When a neutral Cr vacancy defect in TiCrCo2 (P4/mmm) (periodic cell with 32 atoms) is calculated with DFT-r2SCAN (remark: doubtful), the mean outward shift of the defect site's first shell of neighbours is 0.039 Å and the largest shift of a host atom is 0.083 Å. We ran HISS on BaNiGa2 (P21/m) and found that its theoretical band gap is 0.00 eV. We ran r2SCAN+SOC on La4Pd2Sn5 (C2/m) and found that its density of states within about 0.4 eV of the Fermi level is 0.468 states/eV per atom. When Au2Cu3 (R-3m) is calculated with r2SCAN+rVV10, the theoretical band gap is 0.00 eV. When the (110) surface plane of NbPd (P4/mmm) (slab thickness = 11.8 Å) is calculated with r2SCAN+rVV10, the density of states within about 0.2 eV of the Fermi level is 0.850 states/eV per atom. When Cu at the Mn position in tetragonal MnV2O4 (I41/amd) (substituted fraction x = 1/4) is calculated with DFT-PBEsol (remark: not the ground state), the density of states within about 0.4 eV of the Fermi level is 0.761 states/eV per atom, the spin polarisation near the Fermi level is 58.33 %, the net spin moment of the cell is 27.57 μB and the largest spin moment on one atom is 3.917 μB. We ran DFT-r2SCAN on a neutral Ir vacancy in CaRuIrSi2 (I-4m2) (25-atom cell) and found that its density of states within about 0.4 eV of the Fermi level is 0.463 states/eV per atom. We ran DFT-HSE06 on the (100) surface plane of HgZn4S3Se2 (Imm2) (slab thickness = 7.9 Å) and found that its ionization energy is 6.27 eV.